Computed values

Calculations on the reaction O-H* + Y(MeCp)3 → O-Y(MeCp)2* + MeCpH (Y(MeCp)3 = tris(methylcyclopentadienyl)yttrium) on amorphous SiO2 with 4.1 OH per nm² (1.45 nm² cell) with r2SCAN+rVV10 (remark: one patch of a glass that a learned potential made; the slab has a lower form) yield a length of the new Y-O bond in the product of 2.10 Å.